Calculations on Mn2GeO5 in Cc, #9 with r2SCAN+U+rVV10 yield a ρ of 5.41 g/cm3 and a decomposition energy ΔEd (compound minus competing phases) of 61 meV atom⁻¹.

Calculations on Ti2AlCsO6 in Immm, #71 with r²SCAN yield a ρ of 4.12 g/cm3, a decomposition energy ΔEd (compound minus competing phases) of 14 meV atom⁻¹ and a cohesive energy of 6.20 eV/atom.

With r²SCAN, we obtain for MgY2SiO6 in P21/c, #14 a ρ of 5.24 g/cm3 and a cohesive energy of 6.62 eV/atom.

With r²SCAN, we obtain for RbNbO3 in Imma a ρ of 2.24 g/cm3, a decomposition energy ΔEd (compound minus competing phases) of 109 meV atom⁻¹ and a cohesive energy of 5.76 eV/atom.

With r2SCAN+rVV10, we obtain for CuBi2TlTe4 in Cmc21, #36 a ρ of 7.76 g/cm3, a decomposition energy ΔEd (compound minus competing phases) of 52 meV atom⁻¹ and a cohesive energy of 2.92 eV/atom.

With r2SCAN+rVV10, we obtain for BeLi2GeO4 in Pc, #7 a ρ of 3.58 g/cm3, a decomposition energy ΔEd (compound minus competing phases) of -13 meV atom⁻¹ and a cohesive energy of 5.23 eV/atom.

With r²SCAN, we obtain for Nb2CdO6 in Pbcn, #60 a ρ of 5.84 g/cm3, a decomposition energy ΔEd (compound minus competing phases) of -46 meV atom⁻¹ and a cohesive energy of 6.05 eV/atom. As measured, it has a density of 5.93 g/cm³ (single crystal, 290 K).

Calculations on NiLi2N in P6/mmm, #191 with r²SCAN yield a ρ of 3.36 g/cm3, a decomposition energy ΔEd (compound minus competing phases) of -3 meV atom⁻¹, a cohesive energy of 3.54 eV/atom and a N(EF) of 0.07 per eV per atom.

Calculations on Pt3Lu2Ge in P63/mmc, #194 with r²SCAN yield a ρ of 15.66 g/cm3, a decomposition energy ΔEd (compound minus competing phases) of 69 meV atom⁻¹, a cohesive energy of 6.06 eV/atom and a N(EF) of 0.24 per eV per atom.

Calculations on Ga3Cs in I-4m2, #119 with r²SCAN yield a ρ of 5.46 g/cm3, a decomposition energy ΔEd (compound minus competing phases) of -39 meV atom⁻¹ and a cohesive energy of 2.53 eV/atom.

Calculations on In2RhRuCa2 in P21/m, #11 (no spin) with r²SCAN yield a ρ of 6.50 g/cm3, a cohesive energy of 3.82 eV/atom and a N(EF) of 0.39 per eV per atom.

With r2SCAN+U, we obtain for Mo2OF4 in Cmmm, #65 a ρ of 4.20 g/cm3 and a decomposition energy ΔEd (compound minus competing phases) of 229 meV atom⁻¹.